Simulation summary

Q: What does r²SCAN give for a neutral S vacancy defect (Vac_{S}) (site 4 of 4) in Hf2ZrTaS8 [#10] (relative to the pure elements, supercell of 24 atoms) (remark: doubtful: it includes the strain energy of another functional's geometry)?
A: The formation energy is 3.20 eV.

Q: What does r²SCAN+D3(BJ) give for CdI2-type silicon disulfide [#164]?
A: The CBM effective mass is 0.38 mₑ.

Q: What does HISS give for Nb substituting for Hf in Hf4Co7Ge6 [Im-3m] (1 in 8) (remark: doubtful: the cells may be in different spin or electronic states, so their differences needn't come from the stated change)?
A: The electronic density of states near the Fermi level (within about 0.4 eV) is 0.236 states/eV per atom.

Task: estimate the OFR2 result for a neutral Ir vacancy in Ti2Ir6B [Fm-3m] (36-atom cell).
Answer: electronic density of states near the Fermi level (within about 0.4 eV) 0.385 states/eV per atom

Task: estimate the PET-OMat-S (machine-learned potential) result for Zn5SSe2Te2 [#8].
Answer: average volume per atom 25.1 Å^3/atom

Q: What does r²SCAN+rVV10 give for an atomically thin sheet of MgGa2Te4 [#166] (1L) (remark: doubtful: it includes the strain energy of another functional's geometry)?
A: The ΔH_f is -0.51 eV per atom.

Task: estimate the r²SCAN result for Ni4GeSi3 [#36].
Answer: electronic density of states near the Fermi level (within about 0.4 eV) 0.275 states/eV per atom

Q: What does r²SCAN give for a neutral Os vacancy defect (Vac_{Os}) in Rb2OsF6 [#225] (36-site supercell)?
A: The electronic density of states near the Fermi level (within about 0.4 eV) is 0.280 states/eV per atom, the spin polarization ratio near the Fermi energy is 81.44 %, the net μ_spin per cell is 8 Bohr magnetons and the maximum spin magnetic moment on a single atom is 1.664 Bohr magnetons.

Task: estimate the PBEsol result for a neutral P vacancy defect (Vac_{P}) in NaCl-type ytterbium phosphide (P-rich limit, 32-atom supercell).
Answer: formation energy 1.77 eV

Q: What does LDA give for the (010) face of InGa3N2As2 [#8] (d_slab = 5.4 Å)?
A: The electron affinity χ is 4.76 eV.

Task: estimate the HSE06 result for monocalcium aluminate [#11].
Answer: theoretical width of the largest electronic gap close to E_F 6.908 eV and theoretical energy separation between the highest filled and lowest empty states 6.908 eV

Q: What does LDA give for an Ag-for-Cu substitution (Ag_{Cu}) in UCuAs2 [#129] (1/8 substitution) (remark: doubtful: it includes the strain energy of another functional's geometry)?
A: The substitutional energy is 0.55 eV.

Task: estimate the optB88-vdW result for In4SiGeO2 [C2] (remark: doubtful: it includes the strain energy of another functional's geometry).
Answer: formation energy referenced to the I-42d phases of In2GeO and In2SiO 0.898 meV/atom

Q: What does HSE06 give for Ag2SnSe3 [Cmc21]?
A: The theoretical smallest valence-to-conduction band gap at the same k-point is 0.772 eV.

Q: What does LDA give for the (110) face of LaYAgZn [#216] (d_slab = 7.7 Å)?
A: The electronic density of states near the Fermi level (within about 0.2 eV) is 1.183 states/eV per atom.

Q: What does PBEsol give for TiNb2Zn6 [#191]?
A: The frequency of the lowest Γ-point optical mode (negative values denote imaginary frequencies) is 103.3 cm^-1.

Task: estimate the SG4 result for the neutral He interstitial (He_{i}) in Rh2CuSi [#123] (relative to the pure elements, supercell of 32 atoms) (remark: doubtful: it includes the strain energy of another functional's geometry).
Answer: formation energy 4.09 eV

Q: What does r²SCAN give for a (110) film of GdHg (about 13 Å thick, with La for the outermost Gd)?
A: The magnetic moment is 2.39 μB per atom.

Q: What does HSE06 give for a thin (001)-oriented layer of calcium iridate (approx. thickness 10 Å, Se instead of the outermost O)?
A: The maximum spin magnetic moment on a single atom is 0.530 Bohr magnetons.

Task: estimate the PBEsol result for a neutral Si-on-Sn antisite in SnSi5CGe5 [Pmm2] (48-atom cell, from the pure elements).
Answer: formation energy -0.43 eV

Task: estimate the rev-vdW-DF2 result for a neutral Se vacancy (next to 3 Sc) in ScGeSbSe4 [R3m] (28-atom cell, from the pure elements).
Answer: formation energy 3.81 eV

Q: What does HISS give for Li substituting for Bi in Ba2BiTaO6 [C2/m] (1 in 4)?
A: The theoretical energy separation between the highest filled and lowest empty states is 1.922 eV.

Task: estimate the r²SCAN result for a Bi-for-Sn substitution (Bi_{Sn}) (site 3 of 4) in Sn4Ge11Si [#156] (1/12 substitution).
Answer: electronic density of states near the Fermi level (within about 0.4 eV) 0.175 states/eV per atom

Task: estimate the PET-OMat-S (machine-learned potential) result for the (100) face of Li3ClI2 [#44] (d_slab = 8.6 Å).
Answer: E_surf 0.12 J m-2